1. ScAgS2 [Pnma, no. 62]: hybrid DFT (HSE06) computed lowest direct bandgap 2.58 eV
2. LuNa3I6 [C2, no. 5]: hybrid DFT (HSE06) computed lowest direct bandgap 4.61 eV
3. Bi2LiSbO6 [P21/c, no. 14]: DFT (r2SCAN) computed lowest direct bandgap 3.60 eV
4. PON [P212121, no. 19]: hybrid DFT (HSE06) computed lowest direct bandgap 6.03 eV, density ρ 2.70 g/cm^3, energy above the lowest-energy combination of other phases 18 meV atom⁻¹
5. PbBrCl3 [C2/m, no. 12]: hybrid DFT (HSE06) computed lowest direct bandgap 3.34 eV
6. LiNbO3-type TaLiO3: hybrid DFT (HSE06) computed lowest direct bandgap 5.41 eV [experiment: smallest direct gap = 4.9 eV (298 K)]
7. SnSr3SeS3 [R3m, no. 160]: hybrid DFT (HSE06) computed lowest direct bandgap 1.69 eV, computed electronic band gap E_g with SOC included 1.58 eV, density ρ 4.07 g/cm^3, energy above the lowest-energy combination of other phases 24 meV atom⁻¹
8. VTaLi2O6 [R3, no. 146]: hybrid DFT (HSE06) computed lowest direct bandgap 4.18 eV, density ρ 5.70 g/cm^3
9. Th2SiN4 [Fddd, no. 70]: hybrid DFT (HSE06) computed lowest direct bandgap 1.96 eV
10. calcite-type AlBO3 [R-3c, no. 167]: hybrid DFT (HSE06) computed lowest direct bandgap 8.06 eV
11. MgSiF6 [R-3, no. 148]: hybrid DFT (HSE06) computed lowest direct bandgap 10.41 eV
12. BaS2C2N2 [Pmn21, no. 31]: hybrid DFT (HSE06) computed lowest direct bandgap 4.65 eV